Compound  Method  Remark  Hole mass (harmonic mean over directions) [m_e]  experiment
cubic gallium phosphide  GLLB-SC  -  0.243  hole mass 0.6 m_e (weighted average)
cubic perovskite lead hafnate  vdW-DF-C09  doubtful  1.624  -